crystal	case	theory	remark	ΔE<sub>vac</sub> vs. the unmodified surface (referenced to the potential deep in the slab) [eV]
chlorine-modified In<sub>2</sub>O<sub>3</sub>(111) (bixbyite, bare starting surface, 3.4 substitutions/nm², each replacing one O with 2 Cl)	cell area 1.78 nm²	RPBE//r2SCAN+rVV10	a rebuilt layer, which a real surface needn't reach	0.76